First-principles data

GGA-PBEsol run on CaZn3PS2Cl (No. 71) (remark: doubtful: the cell and its end members may not have kept one structure) finished: enthalpy of mixing ΔH_mix from the I4/mmm end members Ca4PS2Cl and Zn4PS2Cl = 66.52 meV per atom